We ran ωB97X-D3(BJ) on an intermediate of the gas-phase ligand exchange Mo((CH3)3CN)2(N(CH3)2)2 + AlH3 → MoH((CH3)3CN)2(N(CH3)2) + AlH2(N(CH3)2) (singlet, with both the old and the new bonds) and found that its S − ΣS(free reactants) at 298 K, 1 bar is -175.4 J/(mol K), its internuclear distance R(Mo–Al) of the additional bond between the two reactant fragments is 2.89 Å, its MBO(Mo–Al) for the additional bond between reactants 1 and 2 is 0.22 and its net charge of the first reactant fragment from Hirshfeld population analysis is 0.17 e. We ran ωB97X-D3(BJ) on the encounter complex in the gas-phase protolytic reaction of WO(OH)₃Cl with H₂O yielding WO(OH)₄ and HCl (singlet) and found that its S − ΣS(free reactants) at 298 K, 1 bar is -138.6 J/(mol K) and its net charge of the first reactant fragment from Hirshfeld population analysis is -0.17 e. When the reactant complex of the gas-phase abstraction Ru(cymene)(chd) + OH → Ru(cyclo[C(CH(CH2)(CH3))CHCHC(CH3)CHCH])(chd) + H2O (doublet; chd: 1,3-cyclohexadiene, cymene: p-cymene) is calculated with ωB97X-D3(BJ), the S − ΣS(free reactants) at 298 K, 1 bar is -105.2 J/(mol K), the internuclear distance R(Ru–O) of the additional bond between the two reactant fragments is 1.95 Å, the MBO(Ru–O) for the additional bond between reactants 1 and 2 is 0.82, the net charge of the first reactant fragment from Hirshfeld population analysis is 0.31 e and the sum of atomic spin populations over the first reactant is 0.96. We ran ωB97X-D3(BJ) on the reactant complex of the gas-phase ligand exchange ScBr3 + Ga(CH3)3 → Sc(CH3)Br2 + Ga(CH3)2Br (singlet) and found that its S − ΣS(free reactants) at 298 K, 1 bar is -149.9 J/(mol K) and its net charge of the first reactant fragment from Hirshfeld population analysis is -0.31 e. We ran ωB97X-D3(BJ) on the reactant complex of the gas-phase ligand exchange Ga(CH3)3 + Si(CH3)3(N(CH3)2) → Ga(N(CH3)2)(CH3)2 + Si(CH3)4 (singlet) and found that its S − ΣS(free reactants) at 298 K, 1 bar is -211.5 J/(mol K) and its net charge of the first reactant fragment from Hirshfeld population analysis is -0.27 e. When the prereaction complex for the ligand exchange HfI₄(g) + In(CH₃)₃(g) → Hf(CH₃)I₃(g) + In(CH₃)₂I(g) (singlet) is calculated with ωB97X-D3(BJ), the S − ΣS(free reactants) at 298 K, 1 bar is -195.9 J/(mol K), the internuclear distance R(Hf–In) of the additional bond between the two reactant fragments is 2.91 Å, the MBO(Hf–In) for the additional bond between reactants 1 and 2 is 0.17, the internuclear distance R(Hf–C) of the additional bond between the two reactant fragments is 2.67 Å, the MBO(Hf–C) for the additional bond between reactants 1 and 2 is 0.37 and the net charge of the first reactant fragment from Hirshfeld population analysis is -0.13 e. We ran ωB97X-D3(BJ) on the prereaction complex for the ligand exchange TiHF₃(g) + AlH₃(g) → TiH₂F₂(g) + AlH₂F(g) (singlet) and found that its S − ΣS(free reactants) at 298 K, 1 bar is -135.5 J/(mol K), its internuclear distance R(Ti–Al) of the additional bond between the two reactant fragments is 2.78 Å, its MBO(Ti–Al) for the additional bond between reactants 1 and 2 is 0.44, its internuclear distance R(H–Al) of the additional bond between the two reactant fragments is 1.69 Å, its MBO(H–Al) for the additional bond between reactants 1 and 2 is 0.51 and its net charge of the first reactant fragment from Hirshfeld population analysis is -0.03 e. When the entrance-channel complex of the gas-phase CuI + CH₃OH → CuH(CH₃O)I oxidative addition (singlet) is calculated with ωB97X-D3(BJ), the S − ΣS(free reactants) at 298 K, 1 bar is -129.7 J/(mol K) and the net charge of the first reactant fragment from Hirshfeld population analysis is -0.21 e. We ran ωB97X-D3(BJ) on the reactant complex of the gas-phase ligand exchange Ni(acac)2 + SiCl4 → Ni(acac)Cl + SiCl3OC(CH3)(CHC(CH3)(O)) (triplet; acac: acetylacetonate) (remark: a ground state's spin is unsure) and found that its S − ΣS(free reactants) at 298 K, 1 bar is -163.8 J/(mol K). We ran ωB97X-D3(BJ) on the encounter complex in the gas-phase protolytic reaction of Ga(CH₃)₃ with PH₃ yielding Ga(CH₃)₂(PH₂) and CH₄ (singlet) and found that its S − ΣS(free reactants) at 298 K, 1 bar is -138.8 J/(mol K) and its net charge of the first reactant fragment from Hirshfeld population analysis is -0.24 e. When the product adduct in the gas-phase ligand-exchange reaction of Pt(CH₃)Cl(CO)₂ with Al(CH₃)₃ to give Pt(CH₃)₂(CO)₂ and Al(CH₃)₂Cl (singlet) is calculated with ωB97X-D3(BJ), the S − ΣS(free reactants) at 298 K, 1 bar is -184.1 J/(mol K), the internuclear distance R(Pt–Al) of the additional bond between the two reactant fragments is 2.65 Å, the MBO(Pt–Al) for the additional bond between reactants 1 and 2 is 0.43 and the net charge of the first reactant fragment from Hirshfeld population analysis is 0.15 e. We ran ωB97X-D3(BJ) on the product adduct in the gas-phase ligand-exchange reaction of Ta(CH₃O)₅ with Si₂H₆ to give TaH(CH₃O)₄ and CH₃OSiH₂SiH₃ (singlet) and found that its S − ΣS(free reactants) at 298 K, 1 bar is -186.9 J/(mol K) and its net charge of the first reactant fragment from Hirshfeld population analysis is 0.03 e.